Computed values

- the gas-phase dissociation ZrCl3(SMe) → ZrCl2(SMe) + Cl: r2SCAN-D4//ωB97X-D3(BJ) (remark: not checked against measurements) BDE(0 K) 5.04 eV
- gas-phase dissociation GaMe(NHMe) → Ga(NHMe) + CH3: PBE0-D3(BJ)//ωB97X-D3(BJ) (remark: not checked against measurements) BDE(0 K) 1.18 eV
- the gas-phase dissociation BMe3(NMe3) → BMe3 + NMe3: r2SCAN-D4//ωB97X-D3(BJ) (remark: not checked against measurements) BDE(0 K) 0.60 eV
- gas-phase dissociation GaH(OMe)2 → GaH(OMe) + OCH3: r2SCAN-D4//ωB97X-D3(BJ) (remark: not checked against measurements) BDE(0 K) 3.60 eV
- gas-phase dissociation GeMe(NH2) → GeMe + NH2: PBE0-D3(BJ)//ωB97X-D3(BJ) (remark: not checked against measurements) BDE(0 K) 3.69 eV
- the gas-phase dissociation NClBr → NBr + Cl: CCSD(T)//ωB97X-D3(BJ) (remark: not checked against measurements) BDE(0 K) 2.00 eV
- splitting of a free ZrH2F2 molecule into neutral ZrH2F and F fragments: B2GP-PLYP-D3(BJ)//ωB97X-D3(BJ) (remark: not checked against measurements) BDE(0 K) 6.91 eV
- splitting of a free C3H6 molecule into neutral CH3CCH2 and H fragments, parent molecule: propene: B2GP-PLYP-D3(BJ)//ωB97X-D3(BJ) (remark: not checked against measurements) BDE(0 K) 4.50 eV
- gas-phase dissociation RuMe4 → RuMe3 + CH3: r2SCAN-D4//ωB97X-D3(BJ) (remark: not checked against measurements) BDE(0 K) 2.61 eV
- the gas-phase dissociation AlOF → AlO + F: PBE0-D3(BJ)//ωB97X-D3(BJ) (remark: not checked against measurements) BDE(0 K) 5.67 eV
- the gas-phase dissociation MoCp2Me → MoCpMe + Cp: PBE0-D3(BJ)//ωB97X-D3(BJ) (remark: not checked against measurements) BDE(0 K) 4.06 eV
- removal of SiH3 from gaseous Si2H5 to leave SiH2: PBE0-D3(BJ)//ωB97X-D3(BJ) (remark: not checked against measurements) BDE(0 K) 2.60 eV
- removal of OH from gaseous H3PO3 to leave HOPHO, parent molecule: phosphonic acid: CCSD(T)//ωB97X-D3(BJ) (remark: not checked against measurements) BDE(0 K) 5.11 eV
- gas-phase dissociation InMe2(CH2tBu) → InMe2 + CH2tBu: ωB97M-V//ωB97X-D3(BJ) (remark: not checked against measurements) BDE(0 K) 2.65 eV
- the gas-phase dissociation Rh(CO)(PH3) → Rh(PH3) + CO: ωB97M-V//ωB97X-D3(BJ) (remark: not checked against measurements) BDE(0 K) 1.57 eV
- removal of C2H4 from gaseous InF3(C2H4) to leave InF3: ωB97M-V//ωB97X-D3(BJ) (remark: not checked against measurements) BDE(0 K) 0.78 eV
- removal of CO from gaseous W(CO)4 to leave W(CO)3: r2SCAN-D4//ωB97X-D3(BJ) (remark: not checked against measurements) BDE(0 K) 2.12 eV
- reaction Au(PH3)(g) → Au(g) + PH3(g): r2SCAN-D4//ωB97X-D3(BJ) (remark: not checked against measurements) BDE(0 K) 1.18 eV
- gas-phase dissociation Ru(C6H6)(cod) → Ru(C6H6) + cod, cod: 1,5-cyclooctadiene: ωB97M-V//ωB97X-D3(BJ) (remark: not checked against measurements) BDE(0 K) 3.49 eV
- gas-phase dissociation MoCl5(SMe2) → MoCl4(SMe2) + Cl: PBE0-D3(BJ)//ωB97X-D3(BJ) (remark: not checked against measurements) BDE(0 K) 1.75 eV
- gas-phase dissociation MgCl(OtBu) → MgCl + OtBu: PBE0-D3(BJ)//ωB97X-D3(BJ) (remark: not checked against measurements) BDE(0 K) 3.85 eV
- gas-phase dissociation MoMeCl3 → MoMeCl2 + Cl: r2SCAN-D4//ωB97X-D3(BJ) (remark: not checked against measurements) BDE(0 K) 3.96 eV
- the gas-phase dissociation YCl2(OiPr) → YCl2 + OiPr: PBE0-D3(BJ)//ωB97X-D3(BJ) (remark: not checked against measurements) BDE(0 K) 4.93 eV
- removal of SiH3 from gaseous GeH3(SiH3) to leave GeH3: PBE0-D3(BJ)//ωB97X-D3(BJ) (remark: not checked against measurements) BDE(0 K) 3.05 eV
- gas-phase dissociation AlH(OiPr) → AlH + OiPr: B2GP-PLYP-D3(BJ)//ωB97X-D3(BJ) (remark: not checked against measurements) BDE(0 K) 3.58 eV
- splitting of a free IrF(CO)2 molecule into neutral Ir(CO)2 and F fragments: r2SCAN-D4//ωB97X-D3(BJ) (remark: not checked against measurements) BDE(0 K) 4.99 eV
- gas-phase dissociation Hf(NHMe)(OMe)3 → Hf(NHMe)(OMe)2 + OCH3: PBE0-D3(BJ)//ωB97X-D3(BJ) (remark: not checked against measurements) BDE(0 K) 4.88 eV
- gas-phase dissociation RhMe(CO) → Rh(CO) + CH3: ωB97M-V//ωB97X-D3(BJ) (remark: not checked against measurements) BDE(0 K) 2.12 eV
- splitting of a free CH3CHF2 molecule into neutral CH3CHF and F fragments, parent molecule: 1,1-difluoroethane: ωB97M-V//ωB97X-D3(BJ) (remark: not checked against measurements) BDE(0 K) 5.19 eV
- gas-phase dissociation SbH2(OMe) → SbH2 + OCH3: CCSD(T)//ωB97X-D3(BJ) (remark: not checked against measurements) BDE(0 K) 2.79 eV
- gas-phase dissociation InH3(NHMe2) → InH3 + HNMe2: CCSD(T)//ωB97X-D3(BJ) (remark: not checked against measurements) BDE(0 K) 0.95 eV
- splitting of a free SiH2Cl2 molecule into neutral SiH2Cl and Cl fragments: CCSD(T)//ωB97X-D3(BJ) (remark: not checked against measurements) BDE(0 K) 4.71 eV